{"compound": "MnSi2", "space_group": "Cmce", "system": "arsenic dissolved at low concentration", "method": "DFT (r2SCAN)", "solution energy of As relative to its pure element [eV]": 0.59, "E_sol(As) at the solubility limit [eV]": 0.84, "volume change per As solute atom [Å^3]": 2.2, "solution enthalpy difference (at saturation minus from the element) [eV]": 0.25}
{"compound": "NiRh3Si4", "space_group": "R3", "system": "arsenic dissolved at low concentration", "method": "DFT (r2SCAN)", "solution energy of As relative to its pure element [eV]": 1.37, "E_sol(As) at the solubility limit [eV]": 1.57, "volume change per As solute atom [Å^3]": 4.5, "solution enthalpy difference (at saturation minus from the element) [eV]": 0.20}